Calculated properties

When a silicon self-interstitial in diamond cubic Si in Fd-3m, cubic (total magnetic moment 0 μB for q = +2 and 1 μB for q = +1) is calculated with DD-r2SCAN (remark: one charge is never the lowest (negative U); such values missed their lab check), the E(q = +2, Req of q = +1) − E(q = +2, Req of q = +2) is 0.39 eV, the Huang-Rhys parameter for charge state +2, from the relaxed geometry of charge state +1 is 20, the effective mode energy in charge state +2, one-dimensional +2/+1 configuration coordinate is 20 meV and the effective mode energy in charge state +1, one-dimensional +2/+1 configuration coordinate is 19 meV.